Computed values

Within DD-PBE0 on HSE06 geometries, La on Zr's site next to a vacancy of O in ZrSiO4 [I41/amd] (charge 0, spin 1/2, about Cs symmetry, nucleus: La with 7 O at 2.31 to 2.45 Å, part of the defect, 3.62 Å from the atom with the most spin) (remark: this charge is never the stable one; the isotropic part lacks core polarization) is found to have a ¹³⁹La isotropic hyperfine coupling constant of 104 MHz and a b(¹³⁹La) (A∥ = a_iso + 2b) of 26.0 MHz.